DFT results

Crystal, Symmetry, System, Theory, Remark, Result
tetragonal C4Ti3V, I4/mmm, -, DFT (r2SCAN), -, "absorption cross section per particle volume (C_abs/V) for a small sphere immersed in water, 400 to 700 nm 10 μm²/μm³; absorption cross section per particle volume (C_abs/V) for a small sphere immersed in water, 700 to 1350 nm 5.8 μm²/μm³"
tetragonal Ga2Hf, I41/amd, -, DFT (r2SCAN), -, colour parameter L* 79; CIELAB red-green coordinate a* -2; CIE 1976 b* coordinate -2; CIELAB chroma 3
tetragonal Ru2TaZn, P4/mmm, ruthenium-99 Mössbauer spectra, DFT (r2SCAN), -, δ(Ru) relative to metallic Ru -0.27 mm/s; Ru quadrupole coupling constant -0.51 mm/s; V_zz at the Ru nucleus -6.58 ×10²¹ V/m²; η_Q(Ru) 0.00
cubic K2O6PaW, Fm-3m, -, DFT (r2SCAN), -, spectral reflectance R(λ) at 450 nm 10 %; spectral reflectance R(λ) at 550 nm 8 %; spectral reflectance R(λ) at 633 nm 6 %; spectral reflectance R(λ) at 650 nm 7 %
monoclinic CeO6RbSi2, C2/c, -, hybrid DFT (HSE06), -, largest magnitude of the magnetisation integrated over one Ce-centred atomic sphere 0.93 Bohr magnetons
SrCo2Al3, Cmcm, -, DFT (r2SCAN), "With all its spins parallel, the crystal lies 31 meV per spin above this order in r2SCAN, which is far more than in the model. So its spins don't follow the model, and none of these values can be relied on", critical temperature for antiferromagnetic order 349 K; magnetic ordering temperature in the mean-field approximation 857 K; Curie-Weiss temperature θ_CW 753 K; spin-wave bandwidth 718 meV; spin-wave velocity v_sw (maximum) 35 km/s
orthorhombic NiScZn2, Cmcm, -, DFT (r2SCAN), -, colour parameter L* 80; CIELAB red-green coordinate a* -2; CIE 1976 b* coordinate -3; CIELAB chroma 3
La2Pd6Si, R-3m, -, DFT (r2SCAN), -, spectral reflectance R(λ) at 450 nm 49 %; spectral reflectance R(λ) at 550 nm 49 %; spectral reflectance R(λ) at 633 nm 48 %; spectral reflectance R(λ) at 650 nm 48 %